WPd3(100) slab (Pmmn, orthorhombic), 6.8 Å thick layer / DFT-PBEsol / density of states within about 0.2 eV of the Fermi level: 0.898 states/eV per atom
AuCu8, (101) film, approx. thickness: 10 Å, orientation: {311} (parent cubic basis), substitution: Pd for outermost Cu / DFT-r2SCAN / density of states within about 0.2 eV of the Fermi level: 0.360 states/eV per atom
PdNi4 (I4/mmm, tetragonal) / DFT-PBEsol / density of states within about 0.2 eV of the Fermi level: 1.649 states/eV per atom / spin polarisation near the Fermi level: -76.67 % / shear modulus (Hill average): 94.11 GPa / Young's modulus (Hill average): 247.3 GPa / elastic constant C11: 361.2 GPa / elastic constant C12: 122.3 GPa
CoTi2S4(001) slab (C2/m, monoclinic), 10.2 Å thick layer / DFT-PBEsol / density of states within about 0.2 eV of the Fermi level: 0.535 states/eV per atom
CaPd4In2, (100) film, around 12 Å in thickness, indices relative to the ordered structure's axes, outermost Ca exchanged for Sr / HSEsol / density of states within about 0.2 eV of the Fermi level: 0.300 states/eV per atom
ZrIrAs (P-62m) / SCAN+rVV10 / density of states within about 0.2 eV of the Fermi level: 0.613 states/eV per atom
Mn2Pd6Ag(100) slab (C2/m, monoclinic), 8.2 Å thick layer / DFT-r2SCAN (remark: not the ground state) / density of states within about 0.2 eV of the Fermi level: 0.611 states/eV per atom / spin polarisation near the Fermi level: -20.71 % / largest spin moment on one atom: 4.398 μB
PdAuIn2 (P-3m1), (10-10) surface, 7.3 Å film / BEEF-vdW / density of states within about 0.2 eV of the Fermi level: 0.472 states/eV per atom